Simulation summary

Formula, Symmetry, Method, Result
NpPu2F8 (neptunium plutonium fluoride), C2/m, r2SCAN+U, "sizes of spin moments (with spin-orbit coupling, Np) 3.39 μB; sizes of spin moments (with spin-orbit coupling, Pu) 4.71 μB; net spin moment (with spin-orbit coupling) 14.62 μB per formula unit"
intermetallic HfNiRhIn, F-43m, r²SCAN, "sizes of spin moments (with spin-orbit coupling, Ni) 0.27 μB"
intermetallic HfCoRh2, P4/mmm, r²SCAN, "sizes of spin moments (with spin-orbit coupling, Co) 2.09 μB; sizes of spin moments (with spin-orbit coupling, Rh) 0.32 μB; net spin moment (with spin-orbit coupling) 2.43 μB per formula unit"
BiCoIrO6 (bismuth cobalt iridium oxide), P42nm, r2SCAN+U, "sizes of spin moments (with spin-orbit coupling, Co) 2.55 μB; sizes of spin moments (with spin-orbit coupling, Ir) 0.66 μB"